r²SCAN+rVV10 gives one Re atom on a free-standing graphene membrane with a N-substituted one-ring nanopore (6 C atoms missing, 6 rim atoms replaced by N) (remark: this method missed its lab check) an E_f at the lowest-energy site (μ_Re = bulk Re) of 3.49 eV and an energy at the most stable site relative to an adatom on the pristine sheet of -4.30 eV.